Computed values

At the r²SCAN level, a Srᵢ[0] center in SrRh₄Ga₆ in P6̄m2 (supercell size: 33 atoms) shows a N(E) within ~0.4 eV of EF of 0.389 states/eV per atom.
According to GGA-PBEsol, Pt5NiAs in Pmmm has a N(E) within ~0.4 eV of EF of 1.096 states/eV per atom and a max. atomic spin moment ms of 0.754 μB.
At the LDA level, a V_{S}[0] center (next to 2 Mo and 1 Ta) in a sheet of TaMo₂S₆ (supercell size: 27 atoms) shows a N(E) within ~0.4 eV of EF of 0.295 states/eV per atom.
According to optB88-vdW, La2IrAu3Al4 in P-4m2 has a N(E) within ~0.4 eV of EF of 0.594 states/eV per atom.
At the r²SCAN+rVV10 level, Mn3FeC4 in Pmm2 shows a N(E) within ~0.4 eV of EF of 0.588 states/eV per atom, a spin polarisation near the Fermi level of -7.67 % and a max. atomic spin moment ms of 2.370 μB.
At the HSE level, a neutral Sr vacancy in Ba2SrAg in R3m (28-atom cell) shows a N(E) within ~0.4 eV of EF of 1.055 states/eV per atom.
According to WC, an Alᵢ[0] center in LaFeAl₁₁ in P1̄ (supercell size: 26 atoms) has a N(E) within ~0.4 eV of EF of 0.456 states/eV per atom.
According to r²SCAN+SOC, Ca substituting for Au in Au in Im-3m (1 in 32) has a N(E) within ~0.4 eV of EF of 0.281 states/eV per atom.